HSE06 hybrid DFT gives polar o-ZrO2 with 6.25% of the cations replaced by Al, placed by filling adjacent cation planes normal to its b axis in turn, and 1.56% of the O sites vacant for compensation (variable-cell relaxation to zero stress, Zr30Al2O63 supercell) (remark: not checked against measurements) a BH of 184 GPa and an arithmetic mean of the Voigt and Reuss shear moduli of 86 GPa.
r²SCAN+rVV10 gives the polar Pca2₁ phase of HfO2 with 6.25 cat.% Mg and compensating vacancies on 3.12% of O sites (σ = 0, single SQS configuration, Hf30Mg2O62) (remark: not checked against measurements) a BH of 218 GPa and an arithmetic mean of the Voigt and Reuss shear moduli of 105 GPa.